First-principles data

RPBE ΔSCF on r2SCAN+rVV10 geometries predicts that a surface Ta atom (bonded to 5 N, and to N of the adsorbate; 0.6 Å below the adsorbate-free surface's top heavy atom) beside intact adsorbed pyrrole on distorted, bare (100) slab of cubic TaN (coverage 0.65 per nm²) (remark: its lab check passed, but had no case like this; the thin slab distorts; the surface is metastable, as it has a lower form; the slab is probably too thin, so it may be 0.4 eV off) has a ΔBE(Ta 4f7/2) vs. the substrate peak of -0.18 eV.